Calculated properties

We ran r2SCAN's bands fitted to HSE06's (with spin-orbit coupling) on L21 Fe2TaAl (temperature: 600, bands: hse06, doping: 21) and found that its HSE06+SOC band gap of the bands used (negative for band overlap) is 1.57 eV.
In experiments on GaP (zinc-blende, F-43m), the surface energy is 1.9 J/m² ((110) face). When the (301) surface of GaP (P42/mnm) is calculated with r²SCAN, the surface energy σ is 0.7 J/m².
When NaTaS2 (P-6m2) is calculated with r²SCAN, the net magnetic moment μ is 0.0 μB per atom.
We ran HSE06 on TiSiO4 (Cmmm) (temperature: 300, grain: 20) and found that its HSE06 BTE lattice thermal conductivity κ_L in the best-conducting direction at room temperature is 36.03 W m⁻¹ K⁻¹, its mean lattice contribution to the thermal conductivity at room temperature with all elements monoisotopic (Boltzmann equation, HSE06) is 26.88 W m⁻¹ K⁻¹, its τ_4ph⁻¹/τ_tot⁻¹ for heat-carrying phonons at room temperature (HSE06, Boltzmann equation) is 5.7 %, its Λ_50 at room temperature (phonon BTE, HSE06) is 36.1 nm, its HSE06 lattice thermal conductivity in the a direction at room temperature from the phonon BTE is 20.52 W m⁻¹ K⁻¹ and its BTE-calculated LTC along the b axis at room temperature using HSE06 is 23.39 W m⁻¹ K⁻¹.